{"formula": "FeMn₃S₆", "sg": "R3̄", "xc": "r2SCAN+rVV10", "elongation of the equilibrium shape": 1, "flatness of the equilibrium shape": 1.24, "mean surface energy of the equilibrium shape [J/m²]": 0.59, "formation energy of a 5 nm particle [eV per atom]": -0.728, "sphericity of the equilibrium shape": 0.90}
{"formula": "tetragonal BiLaOS₂", "xc": "optB86b-vdW", "energy of formation [eV/atom]": -1.88}
{"formula": "Mo₃TlS₃", "sg": "P6₃/m", "xc": "DFT (r2SCAN)", "net moment [μB/atom]": 0.00}
{"formula": "WUO₅", "sg": "P222₁", "xc": "DFT (r2SCAN)", "largest atomic moment [μB]": 1.29, "magnetisation [T]": 0.00, "lead of parallel spins over the best other order [meV per magnetic atom]": -31}